| Compound | Symmetry | Case | Functional | Remark | Result | experimental value |
|---|---|---|---|---|---|---|
| c-indium oxide | - | C_O–H_i, lowest-energy configuration for each charge state | DD-r²SCAN | not checked against measurements | (+1/−1) thermodynamic transition level above the valence band edge 2.89 eV; pressure derivative of the (+1/-1) level position above the valence-band maximum -2 meV/GPa; d(E_C − E_T)/dp, +1/-1 level 37 meV/GPa | - |
| HfO2 | Pca21 | Al on Hf's site next to interstitial H, in its lowest form at each charge | DD-r²SCAN | not checked against measurements | (0/−2) thermodynamic transition level above the valence band edge 4.89 eV; pressure derivative of the (0/-2) level position above the valence-band maximum 8 meV/GPa; d(E_C − E_T)/dp, 0/-2 level 3 meV/GPa | - |
| wurtzite gallium nitride | - | Fe_Ga, total magnetic moment 5 μB for q = 0 and 4 μB for q = -1 | DD-r²SCAN | this level is far from its measurements | (0/−1) thermodynamic transition level above the valence band edge 3.07 eV; (0/−1) thermodynamic transition level below the conduction band edge 0.62 eV | GaN (P63mc): defect level below the conduction band 0.5 eV (for Fe, acceptor-like trap, approximate); GaN (wurtzite, P63mc): defect level below the conduction band 0.7 eV (for Fe, deep acceptor) |
| Ta_Mo in free-standing monolayer 2H-MoTe2 | - | - | r²SCAN+rVV10 + spin-orbit coupling | depends on the cell's size; such values missed their lab check | (+1/0) thermodynamic transition level above the valence band edge -0.22 eV; (+1/0) thermodynamic transition level below the conduction band edge 1.25 eV; position of the +1/0 defect transition level relative to E_vac -5.16 eV | - |
| K adatom on free-standing monolayer 2H-MoSe2 | - | - | r²SCAN+rVV10 + spin-orbit coupling | depends on the cell's size; a carrier spreads over the cell; such values missed their lab check | (+1/0) thermodynamic transition level above the valence band edge 1.13 eV; (+1/0) thermodynamic transition level below the conduction band edge 0.33 eV; position of the +1/0 defect transition level relative to E_vac -4.35 eV | - |
| cassiterite (tin dioxide) | - | Se_O | DFT-HSE06 | an unsure finite-size correction; the host's gap may be too narrow | (+6/+4) thermodynamic transition level above the valence band edge 0.82 eV | - |
| YAG (Y3Al5O12) | Ia-3d | Ru on Y's site | DFT-HSE06 | less sure for a partly filled d or f shell; the host's gap may be too narrow | (+2/+1) thermodynamic transition level above the valence band edge 0.98 eV; (+2/+1) thermodynamic transition level below the conduction band edge 5.32 eV; (+1/0) thermodynamic transition level above the valence band edge 2.30 eV; (+1/0) thermodynamic transition level below the conduction band edge 3.99 eV; (0/−1) thermodynamic transition level above the valence band edge 3.58 eV; (0/−1) thermodynamic transition level below the conduction band edge 2.71 eV | - |
| Zn_W in free-standing monolayer 2H-WSe2 | - | - | rev-vdW-DF2 | such values missed their lab check | (+1/0) thermodynamic transition level above the valence band edge 0.00 eV; (+1/0) thermodynamic transition level below the conduction band edge 1.60 eV; position of the +1/0 defect transition level relative to E_vac -5.31 eV; (0/−1) thermodynamic transition level above the valence band edge 0.81 eV; (0/−1) thermodynamic transition level below the conduction band edge 0.79 eV; position of the 0/-1 defect transition level relative to E_vac -4.50 eV | - |
| monoclinic zirconia | - | Rh_Zr, total magnetic moment 1 μB for q = -2 and 0 μB for q = -3 | DFT-r2SCAN | one charge is never the lowest (negative U); this method missed its lab check | (−2/−3) thermodynamic transition level above the valence band edge 3.16 eV; (−2/−3) thermodynamic transition level below the conduction band edge 1.00 eV | - |
| InGaZnO4 | P2/m | W on Ga's site, with its cations ordered, in its lowest form at each charge | DFT-r2SCAN | not checked against measurements | (+3/+2) thermodynamic transition level above the valence band edge 1.40 eV; pressure derivative of the (+3/+2) level position above the valence-band maximum -33 meV/GPa; d(E_C − E_T)/dp, +3/+2 level 53 meV/GPa | - |
| 2H-MoS2 | P63/mmc | Bi on Mo's site | r²SCAN+rVV10 with HSE06 band edges | spin-orbit coupling matters here, and is left out; this method missed its lab check | (0/−1) thermodynamic transition level above the valence band edge 0.55 eV; (0/−1) thermodynamic transition level below the conduction band edge 0.93 eV | - |
| 4H-silicon carbide | P6_3mc, no. 186 | Cl_C, at the 2b Wyckoff position with 4 Si nearest neighbours, average distance 1.88 Å | DFT-HSE06 | the host's gap may be too narrow | (+3/+2) thermodynamic transition level above the valence band edge 1.81 eV; (+3/+2) thermodynamic transition level below the conduction band edge 1.33 eV; (0/−1) thermodynamic transition level above the valence band edge 2.79 eV; (0/−1) thermodynamic transition level below the conduction band edge 0.35 eV | - |